D022 VNi$_{3}$, under biaxial strain of -0.75% in the (001) plane
functional: DFT-PBEsol
remark: without LO-TO splitting
top zone-centre optical mode: 288 cm^-1

AuAlS$_{2}$ [I-42d]
functional: DFT-PBEsol
reciprocal of the direction-averaged inverse hole effective mass: 0.437 m₀

Ir3Li [P4/mmm], on the lattice of Ir3Zn
functional: DFT-PBEsol
remark: doubtful
D(E) averaged from about 0.2 eV below to about 0.2 eV above E$_{F}$: 0.680 states/eV per atom

GaAl3As3Sb [P3m1], +2.4% biaxial strain in the (0001) plane
functional: vdW-DF3-opt1
calculated energy gap: 0.00 eV

BaRu$_{2}$BGe$_{2}$ [P4/mmm]
functional: SOGGA
V/N: 17.4 Å^3/atom

ScSnO2 [C2/m]
functional: SevenNet-l3i5 (machine-learned potential)
V/N: 15.3 Å^3/atom

CaMgPd$_{2}$O$_{6}$ [Amm2]
functional: DFT-HSE06
formation energy from the elements: -1.34 eV per atom

YInGaAlAs$_{4}$ [Pm]
functional: DD-r²SCANH
calculated smallest valence-to-conduction band gap at the same k-point: 1.466 eV

VTaC$_{2}$ [P4mm]
functional: DFT-r2SCAN
volumetric mass density: 10.42 g/cc
mean nearest-neighbour distance: 2.096 angstrom
lattice parameter a: 3.065 angstrom
unit-cell edge length c: 13.02 angstrom
mean distance d$_{avg}$ of the 6 nearest atoms from the V site: 2.156 angstrom

CSi$_{7}$ [P-4m2]
functional: DFT-PBEsol
V/N: 17.2 Å^3/atom

Mg$_{2}$SbN [R-3m]
functional: HSE12+SOC
calculated energy gap: 0.00 eV

Mg$_{6}$AgSn [P4/mmm]
functional: DFT-PBEsol
formation energy from the elements: -0.13 eV per atom